LuZrF7 (space group P21) by r2SCAN meta-GGA -> formation enthalpy -4.18 eV per atom
Ag4TeS7 (space group P1) by r2SCAN meta-GGA -> formation enthalpy -0.02 eV per atom
wurtzite-kesterite Cu2ZnGeS4 by r2SCAN+rVV10 -> formation enthalpy -0.56 eV per atom
ZrICl (space group P2/m) by r2SCAN+rVV10 -> formation enthalpy -1.38 eV per atom